Simulation summary

At the r²SCAN level, RuNbO$_{4}$ (I4$_{1}$md, tetragonal) shows a shear modulus of 100 GPa, a Young's modulus of 265 GPa, a Poisson ratio of 0.32, a density of 6.39 g/cm³, a hydrostatic bulk modulus of 248 GPa and a universal anisotropy index of 2.2.
According to r²SCAN, Ti$_{2}$WAl (P4/mmm, tetragonal) has a shear modulus of 79.6 GPa, a Young's modulus of 203 GPa, a Poisson ratio of 0.28, a density of 7.90 g/cm³, a hydrostatic bulk modulus of 152 GPa and a universal anisotropy index of 0.17.
At the r²SCAN level, Mg$_{3}$Ru$_{2}$ (P4$_{1}$32, cubic) shows a shear modulus of 55.0 GPa, a Young's modulus of 142 GPa, a Poisson ratio of 0.30, a density of 5.53 g/cm³, a hydrostatic bulk modulus of 116 GPa and a universal anisotropy index of 0.34.
According to r²SCAN+U, Ni(NO$_{3}$)$_{2}$ (nickel dinitrate) (R$\bar{3}$, rhombohedral) has a shear modulus of 23.5 GPa, a Young's modulus of 61.2 GPa, a Poisson ratio of 0.30, a density of 3.08 g/cm³, a hydrostatic bulk modulus of 50.8 GPa and a universal anisotropy index of 0.74.
According to r²SCAN, AgIn8Bi2 (C2/m) has a shear modulus of 5.1 GPa, a Young's modulus of 14.7 GPa, a Poisson ratio of 0.43, a density of 7.91 g/cm³, a hydrostatic bulk modulus of 35.3 GPa and a universal anisotropy index of 3.7.
At the r²SCAN level, SrBi$_{6}$O$_{4}$(PO$_{4}$)$_{4}$ (P$\bar{1}$, triclinic) shows a shear modulus of 39.2 GPa, a Young's modulus of 98.7 GPa, a Poisson ratio of 0.26, a density of 6.96 g/cm³, a hydrostatic bulk modulus of 66.9 GPa and a universal anisotropy index of 0.86.
According to r²SCAN, Ta$_{5}$WAs$_{2}$ (Immm, orthorhombic) has a shear modulus of 79.6 GPa, a Young's modulus of 211 GPa, a Poisson ratio of 0.32, a density of 14.6 g/cm³, a hydrostatic bulk modulus of 195 GPa and a universal anisotropy index of 0.30.
At the r²SCAN level, Hf$_{2}$Zr$_{2}$Pd (C2/m, monoclinic) shows a shear modulus of 39.2 GPa, a Young's modulus of 106 GPa, a Poisson ratio of 0.35, a density of 10.3 g/cm³, a hydrostatic bulk modulus of 116 GPa and a universal anisotropy index of 1.7.
At the r²SCAN level, Mn2Pd4GaSn (R-3m) shows a shear modulus of 40.2 GPa, a Young's modulus of 110 GPa, a Poisson ratio of 0.37, a density of 9.70 g/cm³, a hydrostatic bulk modulus of 144 GPa and a universal anisotropy index of 3.4.
At the r²SCAN+rVV10 level, Sr$_{3}$Sn$_{2}$As$_{4}$ (C2/c, monoclinic) shows a shear modulus of 25.8 GPa, a Young's modulus of 64.5 GPa, a Poisson ratio of 0.25, a density of 4.93 g/cm³, a hydrostatic bulk modulus of 42.6 GPa and a universal anisotropy index of 0.49.
At the r²SCAN+rVV10 level, BaSrPt (C2/m, monoclinic) shows a shear modulus of 7.4 GPa, a Young's modulus of 19.6 GPa, a Poisson ratio of 0.32, a density of 5.63 g/cm³, a hydrostatic bulk modulus of 17.6 GPa and a universal anisotropy index of 3.2.
According to r²SCAN+rVV10, C5H3CuIN3S (P21/c) has a shear modulus of 5.2 GPa, a Young's modulus of 13.8 GPa, a Poisson ratio of 0.34, a density of 2.64 g/cm³, a hydrostatic bulk modulus of 10.6 GPa and a universal anisotropy index of 7.4.